At the PBEsol on HSE06 geometries level, a Ga(Zr)-Hf(Zr) pair in monoclinic ZrO2 (charge 0, spin 1/2, about C1 symmetry, nucleus: Hf with 7 O at 2.04 to 2.27 Å, part of the defect, 5.76 Å from the atom with the most spin) (remark: a lower, rearranged state exists; the isotropic part lacks core polarization) shows an isotropic ¹⁷⁷Hf hyperfine coupling a of -0.52 MHz and an axial ¹⁷⁷Hf hyperfine coupling b (A∥ = a + 2b) of 0.00 MHz.
According to rev-vdW-DF2, atomic H adsorbed on Ru(0001) precovered with 11.8 F per nm² (1.02 nm² cell) has a work function change on adsorption of 0.35 eV.
At the LAK on r2SCAN geometries level, a Ga atom (bonded to 4 O at 1.78 to 1.90 Å) in amorphous Ga-Zn-O with Ga:Zn = 5:1 (defect-free, melt-quenched sample 5) (remark: such values missed their lab check; a learned potential made the glass) shows a quadrupole coupling C_Q of ⁷¹Ga of -15.4 MHz.
According to DFT (r2SCAN), a Mg(Ga)-Si(As) pair in GaAs (charge state 0) has a Bader charge of Ga (mean over 3 atoms 3.0 Å from the defect's centre) of 0.49 e, a Bader charge of As (mean over 3 atoms 3.2 Å from the defect's centre) of -0.94 e, a Bader charge of Ga (mean over 2 atoms 4.3 Å from the defect's centre) of 0.67 e, a Bader charge of As (mean over 3 atoms 4.9 Å from the defect's centre) of -0.63 e and a Bader charge of Ga (mean over 3 atoms 5.2 Å from the defect's centre) of 0.66 e.
According to ωB97M-V//ωB97X-D3(BJ), the pre-reaction complex of the gas-phase protolysis Ta(CH3)3Cl2 + CH3OH → Ta(CH3O)(CH3)2Cl2 + CH4 (singlet spin state) (remark: not checked against measurements) has an enthalpy at 298 K relative to the separated reactants of -35.8 kJ/mol.
At the DFT (r2SCAN) level, the recoil ejection of O from the surface of fluorinated rutile SnO2(110), with 4.7 terminal F and 4.7 bridging F per nm² (1.29 nm² slab at 0 K, O launched along the outward normal from 2.02 Å below the top atom, 3 bonds to substrate Sn) (remark: not checked against measurements) shows a frozen-atom removal energy (to take neutral O far away with every atom frozen) of 7.19 eV.
According to hybrid DFT (HSE06), interstitial H in amorphous In-Ti-O with an In/Ti atomic ratio of 5/1 (155-atom model no. 3) (remark: a learned potential made the glass; not checked against measurements; the RPA puts such levels lower in energy) has a transition level below conduction band (+1/-1, between each charge's most stable site, counting only the hydride at -1) of -0.91 eV and a transition level below conduction band (+1/-1, between each charge's most stable site) of -0.49 eV.
According to r2SCAN+rVV10, a tetragonal PbZr0.5Ti0.5O3(001) thin film (space group P4mm) with palladium (001) top and bottom electrodes shorted together (17 cation planes thick, ending in PbO, ordered alloy, fcc Pd strained to fit the film, single domain, at the interface that the polarization points away from) (remark: not checked against measurements; an interface reacted) has a distance from the film's outermost cations to the electrode's first plane of 2.32 Å, a buckling of the electrode's first plane of 0.00 Å, a Bader charge of the nearer half of the electrode of 2.02 e/nm², a mean Bader charge of the film's outermost O of -1.06 e and a greatest height of the film's O beyond its outermost cations of 1.30 Å.
According to DFT (r2SCAN), a Zn atom (bonded to 3 O; to 4 O without the defect; 1.66 Å from the defect) at an O vacancy (charge 0; the missing O was bonded to 1 In, 1 Ga and 2 Zn; nearest metals Ga at 1.4 Å, Zn at 1.6 Å, Zn at 1.7 Å, In at 2.7 Å and Zn at 3.3 Å) in amorphous mixed oxide of indium, gallium and zinc in the atomic proportions 5:1:6 (remark: such values missed their lab check; a learned potential made the glass) has a quadrupole coupling C_Q of ⁶⁷Zn of 14.9 MHz and a field-gradient asymmetry η of 0.56.
According to DFT (r2SCAN), an O atom (bonded to 1 In, 2 Ga and 1 Zn; 3.07 Å from the defect) at interstitial H (charge +1; as a hydroxyl; nearest metals Ga at 2.5 Å, In at 2.7 Å, Ga at 2.9 Å, In at 3.1 Å and Zn at 3.1 Å) in a-InGaZnO4 cooled at a rate of 3 × 10¹² K/s (remark: not checked against measurements; a learned potential made the glass; without the cell's charged background, about 0.2 eV higher per unit of positive charge; with the core hole its sign may differ) has an initial-state O 1s binding-energy shift (relative to its element's mean in the defect-free film) of 0.44 eV and an initial-state O 1s binding-energy shift (relative to the same atom without the defect) of 0.05 eV.
At the rev-vdW-DF2 on r2SCAN+rVV10 geometries level, the reaction Zr-O + NH3 → Zr-NH2 + H-O of one molecule with one Zr-O bond in amorphous ZrSiO4 (at one 1.93 Å bond picked for a low transition state and for a low product, with the attacked Zr bonded to 7 O, and the leaving O to 2 Zr at an angle of 116° to the bond) (remark: not checked against measurements; a learned potential made the glass; other bonds change too; the search is unsure in glasses with a metal) shows an energy of the molecule beside the bond before it reacts (relative to the free gas and the empty glass) of -0.59 eV.
According to r2SCAN on r2SCAN+rVV10 geometries, a free-standing TiO2(110) thin film (rutile, P42/mnm, 6 cation layers) (2×1 cell, bare, 1 Ca and 1 V_O per 38 Å² cell with Ca substituted for Ti, dopants in the outermost cation layer) (remark: the same calculation in r2SCAN+rVV10 missed its lab check) has a segregation energy from the film's middle (negative if favorable) of -1.412 eV per Ca.
At the r2SCAN on r2SCAN+rVV10 geometries level, a Si atom (in SiH3; bonded to 3 H, and to O of the surface) of the adsorbed product of the step O-H* + SiH3(NiPr2) → O-SiH3* + HNiPr2 on alpha-quartz SiO2(0001) bearing 9.7 geminal silanol groups per square nanometer (θ = 0.70 nm⁻²) (remark: the product may have lower forms) shows a Bader charge of Si (ground state) of 2.79 e, a Bader charge of Si (with the core hole, counting its charge) of 2.18 e and an adsorbate's gain of Bader electrons with the core hole (which overstates the charge transfer) of 0.24.
At the transition-state theory with Eckart tunneling on PW6B95-D3(BJ)//ωB97X-D3(BJ) level, the protonolysis reaction PtF6(g) + HI(g) → PtF5I(g) + HF(g) (remark: the same calculation in ωB97M-V missed its lab check on rates; in ωB97M-V at 300 °C it's limited by collisions, so only an upper bound; one step's saddle wasn't found in DFT; overstated, as the saddle lies below the reactants; strong spin-orbit coupling is left out) shows a log10 of the rate constant in cm³ molecule⁻¹ s⁻¹ (100 °C, high-pressure limit) of -9.6, a log10 of the rate constant in cm³ molecule⁻¹ s⁻¹ (200 °C, high-pressure limit) of -9.6, a log10 of the rate constant in cm³ molecule⁻¹ s⁻¹ (300 °C, high-pressure limit) of -9.5 and a log10 of the rate constant in cm³ molecule⁻¹ s⁻¹ (400 °C, high-pressure limit) of -9.5.
According to rev-vdW-DF2, the reaction HfHCp(NH)Cl* → HfHCpCl* + NH* on Hf/N-terminated HfN(100) (remark: this method puts whole depositions too far uphill) has a reaction energy (each species adsorbed separately) of 1.43 eV.
At the transition-state theory with Eckart tunneling on ωB97M-V//ωB97X-D3(BJ) level, the bimolecular gas-phase exchange TaH(CH3O)4 + SiH4 → TaH2(CH3O)3 + SiH3OCH3 (remark: not checked against measurements) shows a log10 of the reaction probability per collision (100 °C, high-pressure limit) of -10.1, a log10 of the reaction probability per collision (200 °C, high-pressure limit) of -9.0, a log10 of the reaction probability per collision (300 °C, high-pressure limit) of -8.3 and a log10 of the reaction probability per collision (400 °C, high-pressure limit) of -7.7.
At the HISS level, an Al(Si)-F(i) pair in 4H-SiC (Si_h site, net magnetic moment 0 μB at q = 0 and 1 μB at q = -1, not the lowest-energy form but a metastable one at q = 0) (remark: one charge is never the lowest (negative U); from an extrapolated curve; such values missed their lab check) shows a relaxation energy (charge -1, from the geometry of charge 0) of 4.88 eV.
At the rev-vdW-DF2 level, SiF3 adsorbed on the Si-terminated Mo3Si(110) surface precovered with 14.8 Si atoms/nm² (1.35 nm² of surface per periodic cell) (remark: the surface itself rearranges; the layer has a lower arrangement that the search missed) shows a net Bader charge on the adsorbate of -0.29 e, a work function change on adsorption of 0.40 eV and a highest harmonic wavenumber of the adsorbate of 902 cm-1.
At the r2SCAN+rVV10//rev-vdW-DF2 level, the loss of one H atom from adsorbed Ir(CH2CHCH2)(CO)3 to the Ir(100) surface, leaving Ir(CH2CHCH)(CO)3* and H* (remark: this method puts whole depositions too far uphill) shows a reaction energy (each species adsorbed separately) of -0.56 eV.
According to DFT-LDA, perovskite BaTiO3 with 1 C for Ti in 8 formula units (stress-free, space group R3m, pseudocubic axes a ≤ b ≤ c) (remark: not checked against measurements; functionals give different forms of the perovskite cell; the cell is polar, so this may be a frozen ferroelectric's response; includes local shifts around the defects) has an ionic polarization from formal charges of 35.2 μC/cm².
According to optB88-vdW//rev-vdW-DF2, RuO4 adsorbed on Ru/Si-terminated CsCl-type RuSi(110) precovered with 16.5 Ru per nm² (0.97 nm² of surface per periodic cell) (remark: the same calculation in rev-vdW-DF2 missed its lab check on clean surfaces; the surface itself rearranges; it may split as it lands) has an adsorption energy (negative if bound) of -6.98 eV and a change in adsorption energy from the clean surface (positive if weaker) of -1.73 eV.
At the ωB97M-V//ωB97X-D3(BJ) level, the gas-phase dissociative electron attachment e⁻ + YH(NEtMe)2 → YH(NEtMe)⁻ + NEtMe (remark: not checked against measurements) shows a thermochemical threshold energy at 0 K of 2.99 eV.
According to DFT-LDA, m-phase Hf0.5Zr0.5O2 (P21/c) containing calcium at 3.12% and tungsten at 3.12% of all cations (fully relaxed, single Hf15Zr15CaWO64 SQS) (remark: not checked against measurements) has an energy relative to the polar Pca21 phase of -39.0 meV per formula unit.
According to DFT (PBEsol), Co diffusion along the Σ5 (210)[001] symmetric tilt grain boundary in fcc Cu (remark: the same calculation in r2SCAN missed its lab check) has a segregation energy from its most stable site in bulk Cu (negative if bound) of 0.01 eV.